Computed values

According to DFT-r2SCAN, BaCoLaS4 (I4mm) has a DOS within ~0.2 eV of E_F of 0.251 states/eV per atom.
At the GW (G0W0 from PBE) level, hexagonal boron nitride (initial structure: P63/mmc) shows a calculated band-gap energy of 5.63 eV. Experimentally, BN (P63/mmc) has a band gap of 5.8 eV (hexagonal, direct).
At the GLLB-SC level, B3N2As (I-4m2) (-3.6% uniaxial strain along [001]) shows a calculated lowest direct bandgap of 1.895 eV.
According to BEEF-vdW, GeO4Pb (P2_1/c) has a Debye temperature (elastic) of 419.8 K.
According to DFT-PBEsol, HfVW (P3m1) has a bulk modulus of 185 GPa.
According to DFT-r2SCAN, O4TeZn (P2/c) (+3.6% (010) biaxial strain, out-of-plane dimension fixed) has a strain energy per atom of 30.80 meV per atom and an average of the two in-plane principal stresses (tension taken as positive) of 11.20 GPa.
According to DFT-PBEsol, AgCl5Li4 (R3m) (same cell size and shape as Li4AgBr5) has a lowest optical-branch frequency at the BZ center (negative for an imaginary mode) of 27.54 1/cm, a direction-averaged optical dielectric constant of 2.585, a long-wavelength index of refraction (isotropic average) of 1.608 and a linear birefringence (e-ray index minus o-ray index) of -0.022.
At the DFT-HSE06 level, O3SbSc (C2/m) shows a calculated band-gap energy of 3.34 eV.
At the DFT (LDA) level, AuHfNbTa (F-43m) shows a volume of 17.5 Å3/atom.
According to WC, Si5Sn (I-4m2) (pressurized to 4.5 GPa) (remark: doubtful: the gap is so narrow that the bands may be crossed or inverted) has a calculated band-gap energy of 0.10 eV.
According to DFT-HSE06, As3GaIn3Sb (R3m) has a calculated band-gap energy of 0.30 eV.
According to vdW-DF, Ca2F8Sn (C2/m) (+0.75% shear deformation between [010] and [001]) has a strain energy per atom of 0.022 meV per atom and a stress in shear of 0.077 GPa.